{"compound": "hexagonal YAlSi", "space_group": "P-62m", "method": "r2SCAN meta-GGA", "remark": "doubtful", "resistivity ρ at 300 K [micro-ohm cm]": 98.9}
{"compound": "monoclinic FeTaSe3", "space_group": "P21/m", "method": "rVV10", "remark": "not the ground state", "E_form [eV per atom]": -0.53}
{"compound": "monoclinic Sc3BiSe4Te2", "space_group": "Cm", "method": "DFT-LDA", "volume [Å³ per atom]": 25.7}
{"compound": "hexagonal boron nitride", "method": "PBEsol on HSE06 bands+SOC", "electron mobility averaged over all directions at 300 K [cm²/(V s)]": 52.08, "basal-plane electron mobility at 300 K [cm²/(V s)]": 74.22, "electron mobility μe in the c direction at 300 K [cm²/(V s)]": 7.777, "longitudinal electron mobility (parallel to stress, 300 K) [cm²/(V s)]": 74.22, "electron mobility μe at 300 K averaged over directions normal to the stress axis [cm²/(V s)]": 41.00, "p-type carrier mobility at 300 K (orientational average) [cm²/(V s)]": 85.29, "observed": "electron mobility = 50 cm²/(V s) (hexagonal), hole mobility = 20 cm²/(V s) (hexagonal (h-BN))"}
{"compound": "monoclinic CsTlLi2Sn2S4", "space_group": "Cm", "method": "GGA-PBEsol", "hole eff. mass (directional harmonic avg.) [mₑ]": 0.647, "Hill shear modulus [GPa]": 6.58, "Hill-averaged Young's modulus [GPa]": 17.42, "Poisson's ratio (Hill)": 0.323, "isotropic aggregate VP [km s⁻¹]": 2.347}
{"compound": "rhombohedral ordered In0.4Al0.6P0.4Sb0.6", "space_group": "R3m", "system": "at 0.5 GPa", "method": "r2SCAN meta-GGA", "lowest q = 0 optical phonon frequency ν_opt (minus sign if imaginary) [1/cm]": 30.96}
{"compound": "NaZr2BiTe2", "space_group": "R-3m", "method": "HSE06 hybrid DFT", "remark": "without LO-TO splitting", "maximum zone-center phonon frequency (no LO-TO splitting) [1/cm]": 198}
{"compound": "tetragonal RuRh", "space_group": "P4/nmm", "method": "GGA-PBEsol", "in-plane ρλ product [10⁻¹⁶ Ω m²]": 3.709, "ρλ figure of merit for c-axis transport [10⁻¹⁶ Ω m²]": 5.139}
{"compound": "Be2Sn2P3As", "space_group": "C2", "method": "SevenNet-0+D3(BJ) (machine-learned potential)", "Hill shear modulus [GPa]": 24.21, "Hill-averaged Young's modulus [GPa]": 65.67, "Poisson's ratio (Hill)": 0.356, "isotropic aggregate VP [km s⁻¹]": 4.955, "vt (polycrystal) [km s⁻¹]": 2.340, "Debye temperature from elastic wave velocities [K]": 289.4}
{"compound": "BaCa3Sn8", "space_group": "R32", "method": "r²SCAN+rVV10+SOC", "E_form [eV per atom]": -0.40}
{"compound": "Y2AgGe", "space_group": "Amm2", "method": "MS-PBEl", "electronic DOS in a window of about ±0.2 eV centered on the Fermi energy [states/eV per atom]": 0.651, "average Fermi velocity [10⁵ m/s]": 2.898}
{"compound": "LiZrCu4", "space_group": "F-43m", "method": "GGA-PBEsol", "lowest q = 0 optical phonon frequency ν_opt (minus sign if imaginary) [1/cm]": 114.2}